Simulation summary

With r2SCAN+U, at 300 K with vibrations, we obtain for Cs<sub>3</sub>NiO<sub>3</sub> (space group #14) a vibrationally corrected r²SCAN+U equilibrium volume at 300 K of 23.96 Å3/atom.
With r2SCAN+U, at 300 K with vibrations, we obtain for 6H hexagonal perovskite Ba<sub>3</sub>Cr<sub>2</sub>MoO<sub>9</sub> a vibrationally corrected r²SCAN+U equilibrium volume at 300 K of 13.29 Å3/atom.
Calculations on TiTaO<sub>4</sub> (space group #14) with r2SCAN+U, at 300 K with vibrations yield a vibrationally corrected r²SCAN+U equilibrium volume at 300 K of 11.51 Å3/atom.
With r2SCAN+U, at 300 K with vibrations, we obtain for Li5Cr2V5O12 (space group P1) a vibrationally corrected r²SCAN+U equilibrium volume at 300 K of 9.05 Å3/atom.